First-principles data

compound	symmetry	system	theory	remark	γ$_{surf}$ [J m⁻²]
(100) Al$_2$PAs surface	Pmn2$_1$	film 5.9 angstroms in thickness	HSE06	-	0.86
CoCrP2	P21/m	(010) surface, 7.7 Å film	PBEsol	-	2.28
(100) MnIr$_2$Co surface	I$\bar{4}$m2	film 7.3 angstroms in thickness	r2SCAN	doubtful: it includes the strain energy of another functional's geometry	2.45
(100) TiVC surface	I$\bar{4}$m2	film 8.2 angstroms in thickness	WC	doubtful: it includes the strain energy of another functional's geometry	2.34
NbRh5In4	P4/mmm	(101) surface, 11.9 Å film	vdW-DF3-opt2	doubtful: it includes the strain energy of another functional's geometry	1.92
(001) YGe surface	I4$_1$/amd	film 16.0 angstroms in thickness	r2SCAN	-	0.98
(001) Mg$_2$InBi surface	Pmmn	film 10.5 angstroms in thickness	LDA	doubtful: it includes the strain energy of another functional's geometry	0.48
(101) UCuSb$_2$ surface	P4/nmm	film 7.8 angstroms in thickness	PBEsol	-	1.06